compound, space group, case, method, remark, result
orthorhombic Ti2MoSi6, C222, -, r²SCAN, -, mean density of states in a window of roughly ±0.4 eV centred on E_F 0.289 states/eV per atom
rhombohedral SnZnSe2, R3m, "free-standing 2D crystal, 3-layer", PBEsol+D3, doubtful, work function 4.0 eV
orthorhombic Th2CeO6, Immm, "neutral V_O defect (next to 2 Ce and 2 Th), 36 atoms/cell", r2SCAN+D3(BJ)-ATM, -, cell spin magnetic moment 2 Bohr magnetons; max. atomic spin moment m_s 0.540 Bohr magnetons
Si2N2O, Cmc21, "(010) surface, 11.1 Å film", GGA-PBEsol, -, ionization potential 6.6 eV